DFT results

Ba3TiTa2O9 [P-1]
functional: r2SCAN+U
field gradient Vzz (Ti): 4.22 ×10²¹ V/m²
field gradient's asymmetry (Ti): 0.96
quadrupole coupling size (Ti): 25.2 MHz
highest NQR line (Ti): 4.87 MHz
field gradient Vzz (Ta): 2.21 ×10²¹ V/m²
field gradient's asymmetry (Ta): 0.75

Rh4Cu15Au [P4/mmm]
functional: r2SCAN meta-GGA
interband ε2 (3 eV): 11
interband ε2 (5 eV): 5.6

Sc2Pd4CuSn [R-3m]
functional: r2SCAN meta-GGA
unscreened plasma energy of free electrons: 4.74 eV
least unscreened plasma energy over polarisations: 4.31 eV
lowest plasmon: 12.33 eV
plasmonic quality −ε1/ε2 at 633 nm: 0.33
sunlight absorbed by an opaque piece: 42 %
daylight through a 10 nm film: 44 %

Ta2C [Pbcn]
functional: r2SCAN meta-GGA
interband ε2 (3 eV): 17
interband ε2 (5 eV): 11